Calculated properties

Formula & Space group & System & Method & Remark & Result \\
\hline
Rh & Fm-3m & in tension along [221], other stresses relaxed & RPBE & - & tensile stress (true) at 1% extension 3.85 GPa; tensile stress (true) at 2.5% extension 8.97 GPa; tensile stress (true) at 5% extension 15.6 GPa; tensile stress (true) at 7.5% extension 19.7 GPa \\
Ti$_{2}$N & P4$_{2}$/mnm, No. 136 & interstitial boron (B$_{i}$), most stable site, B taken from α-rhombohedral B & r²SCAN+rVV10 on rescaled r²SCAN geometries & not checked against measurements & E$_{sol}$ (no ZPE) 0.55 eV \\
MgZnO$_{2}$ (Pmc21) with Ge replacing 6.25% of the Mg atoms, i.e. 1.3×10²¹ Ge atoms per cm³ & - & ordered alloy, periodic array of neutral dopants, at the undoped r2SCAN lattice, site symmetry m & r²SCAN & not checked against measurements & mean nearest-neighbour distance of germanium 2.155 Å; min. NN distance of Ge 1.939 Å; length of the longest bond between germanium and its nearest neighbours 2.797 Å; Ge off-center displacement 0.08 Å; mean undoped-host bond length at the substitution site 1.964 Å \\
product complex (PC) for the ligand exchange HfF$_{4}$(g) + SiH$_{2}$I$_{2}$(g) → HfF$_{3}$I(g) + SiH$_{2}$FI(g) & - & singlet & PBE0-D3(BJ)//ωB97X-D3(BJ) & not checked against measurements & H − H(separated reactants) at 298 K -41.4 kJ/mol \\
wurtzite GaN & P6$_{3}$mc, No. 186 & iridium incorporated on the gallium sublattice (Ir$_{Ga}$), charge +1, spin 1/2, about Cs symmetry, nucleus: Ir with 4 N at 1.97 to 2.00 Å, part of the defect and with the most spin & HSE & transition-metal guests' couplings missed their lab check; much of the isotropic part may be the PAW potential's error; the PAW potential made test molecules' isotropic parts too large; the orbital term is left out, and may be large; the isotropic part lacks core polarization; in a test radical the isotropic part was over 25% off the all-electron value & ¹⁹³Ir isotropic hyperfine coupling constant A$_{iso}$ -69.0 MHz \\
transfer of the cyclopentadienyl ring from adsorbed CpAl(N(CH$_{3}$)$_{2}$)2 to the Al/Rh-terminated RhAl(110) surface to leave adsorbed Al(N(CH$_{3}$)$_{2}$)2 & - & - & harmonic transition-state theory on r²SCAN+rVV10//rev-vdW-DF2 & the same calculation in rev-vdW-DF2 missed its lab check on barriers; an adsorbate's ring lies on the surface, and has nearly left its metal; an earlier saddle may be higher & log10(k$_{1}$/s⁻¹), forward step, T = 200 °C 12.8; log10(k$_{1}$/s⁻¹), forward step, T = 300 °C 13.1; log10(k$_{1}$/s⁻¹), forward step, T = 400 °C 13.1 \\
reaction Ti(CH3)2Cp2* → Ti(CH2)(CH3)Cp2* + H* on Si-terminated C54-TiSi2(111) precovered with 2.8 (Cp) per nm² & - & 1.82 nm² cell & optB88-vdW//rev-vdW-DF2 & the same calculation in rev-vdW-DF2 missed its lab check on clean surfaces' barriers; the layer rearranges into a higher form than its reference, and a lower one may exist; any barrier to entering the layer is left out & transition-state energy referenced to the vapour-phase reactant 0.11 eV \\
short-circuited Pt(111)/wurtzite Al$_{0.67}$Sc$_{0.33}$N(0001)/Pt(111) capacitor & - & 8 cation planes thick, ordered alloy with zigzag chains of the rarer cation, fcc Pt strained to fit the film, abrupt single-domain model, with Sc in place of all the outermost cations at its top interface, polarized toward the top interface, planes counted from the interface that the polarization points away from & r²SCAN+rVV10 & not checked against measurements & out-of-plane polar displacement of cations relative to anions in cation layer 1 0.46 Å; out-of-plane polar displacement of cations relative to anions in cation layer 2 0.54 Å; out-of-plane polar displacement of cations relative to anions in cation layer 3 0.54 Å; out-of-plane polar displacement of cations relative to anions in cation layer 4 0.53 Å; out-of-plane polar displacement of cations relative to anions in cation layer 5 0.53 Å; out-of-plane polar displacement of cations relative to anions in cation layer 6 0.53 Å \\
a-InGaZnO$_{4}$ model prepared by cooling at 270 K/ps & - & O atom (neighbours Zn at 1.93 Å (which has 4 O), In at 2.06 Å (5 O), In at 2.13 Å (6 O)), defect-free, quenched sample 6, 1 eV broadening, energy scale calibrated to ZnO's measured peak & r²SCAN with a full core hole & not checked against measurements; a learned potential made the glass & oxygen K-edge photoabsorption cross section at peak 1 of 2 0.94 Mb; O K-edge absorption cross section at the 2nd of 2 peaks 0.71 Mb \\
bare monoclinic ZrO2(-111) & - & reaction AlMe2(OiPr) → AlMe(OiPr)* + Me* (dissociative adsorption), 1.33 nm² cell & RPBE//r²SCAN+rVV10 & r2SCAN+rVV10 missed its lab check on barriers & E$_{act}$ (adsorbed reactants → TS) 0.84 eV; E(TS) − E(separated reactants) -0.50 eV; activation energy of the backward reaction 0.30 eV \\
Cr atom inserted into amorphous InGaZnO$_{4}$ & - & mean over cells' lowest sites & HSE06 on r²SCAN geometries & not checked against measurements; a learned potential made the glass & (+3/+4) thermodynamic transition level above the valence band edge 0.76 eV \\
Mg- and Nb-codoped o-HfO$_{2}$ (Pca2₁), Mg at 6.25% and Nb at 12.5% of the cation sublattice & - & stress-free, one quasi-random Hf26Nb4Mg2O64 cell, uniform polarization reversal with oxygen crossing the cation planes, through Pbcm & r²SCAN & the same calculation in r2SCAN+rVV10 missed its lab check; real films switch at far lower fields & forward intrinsic coercive field (maximum-slope estimate from the switching path) 17.4 MV/cm; homogeneous-switching coercive field from the path's steepest slope, backward 18.9 MV/cm \\
gaseous PMe2(NiPr2) & - & name: (diisopropylamino)dimethylphosphine & binary-encounter-Bethe (BEB) theory on G0W0 levels//ωB97X-D3(BJ) & not checked against measurements & total electron-impact ionization cross section Q$_{ion}$(70 eV) 30.9 Å²; total electron-impact ionization cross section Q$_{ion}$(100 eV) 29.7 Å²; total electron-impact ionization cross section Q$_{ion}$(200 eV) 23.1 Å²; total electron-impact ionization cross section Q$_{ion}$(500 eV) 13.4 Å²; total electron-impact ionization cross section Q$_{ion}$(1000 eV) 8.04 Å² \\
Ir(C$_{2}$H$_{4}$)$_{2}$(acac)/N$_{2}$H$_{4}$ thermal ALD process for Ir on Ir(211) & - & doses: 10 Pa for 2 s then 100 Pa for 10 s, with 5 s purges, acac: acetylacetonate & a mean-field microkinetic model on optB88-vdW//rev-vdW-DF2 (worse than guessing on published processes) & this model missed its lab check; every site acts as a step edge in the model; the model has no sink for the precursor's carbon, so any that stays limits growth & T$_{min}$ of the ALD window (scan range 50–400 °C) 325 °C \\
amorphous Ga-Zn mixed oxide with a molar Ga-to-Zn ratio of 5:1 & - & O atom (bonded to 3 Ga; 3.88 Å from the defect) at an O vacancy holding one H (charge +1; as H on metal; the missing O was bonded to 2 Ga and 1 Zn; nearest metals Ga at 1.8 Å, Ga at 2.2 Å, Zn at 2.4 Å, Ga at 2.9 Å and Ga at 3.1 Å) & r²SCAN & not checked against measurements; a learned potential made the glass; without the cell's charged background, about 0.2 eV higher per unit of positive charge; with the core hole its sign may differ & O 1s XPS binding energy shift (initial-state approximation) referenced to the mean of all O sites in the defect-free film 0.29 eV; initial-state contribution to the O 1s binding energy shift, referenced to the same atom with no defect present 0.09 eV \\
gaseous CrO2(NEtMe)2 & - & name: bis(ethylmethylamido)dioxochromium & ωB97X-D3(BJ) & - & distance from the chromium centre to a ligand oxygen atom 1.559 Å; distance from the chromium centre to a ligand nitrogen atom 1.797 Å; N–Cr–N angle 110 °; smallest N–Cr–O bond angle 107 °; widest angle at chromium between Cr–N and Cr–O bonds 108 °; O–Cr–O angle 117 ° \\